r²SCAN gives Hf on Si's site next to interstitial H in α-quartz SiO2 (P3221) (charge -1) (remark: such values missed their lab check) an initial-state O 1s core-level binding energy shift relative to the pristine crystal for an atom 1.9 Å from the defect center of -2.29 eV, an initial-state O 1s core-level binding energy shift relative to the pristine crystal for an atom 2.0 Å from the defect center of -1.99 eV, an initial-state O 1s core-level binding energy shift relative to the pristine crystal for an atom 2.6 Å from the defect center of -1.38 eV, an initial-state O 1s core-level binding-energy shift relative to the perfect crystal (single atom 2.7 Å from the defect center, lower value of the 2 inequivalent sites at that distance) of -1.61 eV, an initial-state O 1s core-level binding energy shift relative to the pristine crystal for an atom 2.7 Å from the defect center (higher value of 2 inequivalent site types at that distance) of -1.50 eV and an initial-state O 1s core-level binding energy shift relative to the pristine crystal for an atom 2.8 Å from the defect center of -0.68 eV.
r²SCAN predicts that the O self-interstitial in monoclinic HfO2 (#14) (net charge -2 e) (remark: such values missed their lab check) has an initial-state O 1s core-level binding energy shift relative to the pristine crystal for an atom 0.0 Å from the defect center of -1.35 eV, an initial-state O 1s core-level binding energy shift relative to the pristine crystal for an atom 2.3 Å from the defect center of -0.88 eV, an initial-state O 1s core-level binding energy shift relative to the pristine crystal for an atom 2.4 Å from the defect center of -0.69 eV, an initial-state O 1s core-level binding energy shift relative to the pristine crystal for an atom 2.5 Å from the defect center of -0.60 eV, an initial-state O 1s core-level binding-energy shift relative to the perfect crystal (single atom 2.6 Å from the defect center, lower value of the 2 inequivalent sites at that distance) of -0.61 eV and an initial-state O 1s core-level binding energy shift relative to the pristine crystal for an atom 2.6 Å from the defect center (higher value of 2 inequivalent site types at that distance) of -0.46 eV.